Simulation summary

When ZrTaMoWSi8 (P2) is calculated with DFT (PBE) (remark: doubtful: it includes the strain energy of another functional's geometry), the enthalpy of formation is -0.38 eV/atom.
When MgZn5S4Te2 (P3m1) is calculated with DFT (PBEsol), the computed HOMO-LUMO gap is 0.147 eV.
We ran r²SCAN+D3(BJ) on As substituting for Se in Mo2SeTe3 (P3m1) (1 in 4) and found that its a is 3.489 Å, its lattice constant c is 13.60 Å, its mean dopant–neighbour distance over the 3 closest atoms is 2.529 Å and its ΔV_atom/V_atom is -0.857 %.
When CsK3SeS5 (Cm) is calculated with DFT (PBEsol), the mean atomic volume is 28.0 Å^3/atom.
When nitrogen-site oxygen (next to 4 Ge) in ordered Sn0.5Ge2.5N4 (R-3m) (1 out of 16) is calculated with r2SCAN meta-GGA, the computed maximum gap around the Fermi energy is 1.217 eV and the computed HOMO-LUMO gap is 0.000 eV.
When ordered Sn0.5Ge0.25Si0.25O2 (P-1) is calculated with DFT (PBE) (remark: doubtful: it includes the strain energy of another functional's geometry), the ΔE_mix vs. C2/m Ge3SiO8 and C2/m Sn3SiO8 is 11.75 meV per atom.
We ran HSE06+D3(BJ) on a 2D sheet of Sb2OS2 and found that its electron affinity χ is 3.18 eV.
When bismuth-site lead (site 3 of 4) in ordered BiI0.75Br0.25 (Cm) (1 out of 12) is calculated with r²SCAN+rVV10 (remark: doubtful: it includes the strain energy of another functional's geometry), the energy of substitution is -0.03 eV.
When Mg2SO (P4/mmm) is calculated with DFT (PBE), the density ρ is 2.835 g/cm3, the average nearest-neighbor distance ⟨dNN⟩ is 2.400 Å, the mean separation ⟨d⟩ between oxygen and its 6 closest neighbors is 2.419 Å and the mean separation ⟨d⟩ between sulfur and its 6 closest neighbors is 2.419 Å.
We ran DFT (PBEsol) on silicon-site gallium (site 5 of 7) in Sn2Ge3Si7 (P3m1) (1 out of 21) and found that its a is 3.987 Å, its lattice constant c is 19.89 Å, its mean dopant–neighbour distance over the 4 closest atoms is 2.470 Å and its ΔV_atom/V_atom is 0.174 %.
When indium-site cadmium in InGa2BP4 (P3m1) (1 out of 4) is calculated with DFT (PBE), the density of states within about 0.4 eV of the Fermi energy is 0.083 states/eV per atom.
When a (100)-oriented surface of Sn3Si2CGe4 (Imm2) (6.0 Å thin film) is calculated with r2SCAN meta-GGA, the E_vac − EF is 4.71 eV.